Simulation summary

* Al(CH3)F2 adsorbed on Al-terminated D023-ZrAl3(110): r²SCAN+rVV10//rev-vdW-DF2 (remark: the same calculation in rev-vdW-DF2 missed its lab check on binding energies) harmonic free energy of adsorption at 10 Pa and 200 °C -0.92 eV, harmonic free energy of adsorption at 10 Pa and 300 °C -0.65 eV, harmonic free energy of adsorption at 10 Pa and 400 °C -0.39 eV
* Aurivillius-phase SrBi2Ta2O9 (Cmc21), In on Bi's site, with the pure elements as reservoirs: HSE06 hybrid DFT (remark: not checked against measurements) midgap formation energy -0.17 eV, stable charge state q at midgap E<sub>F</sub> 0.00 e, energy of formation for net charge 0 with the electron chemical potential at the VBM -0.17 eV